1. Sr2PH (space group P3m1), (11-20) surface, 8.8 Å film: DFT-PBEsol specific surface energy 0.6 J/m^2
2. CdZn2S2Se (space group I-4m2), (100) surface, 5.9 Å film: DFT (LDA) E_vac − E_VBM 5.8 eV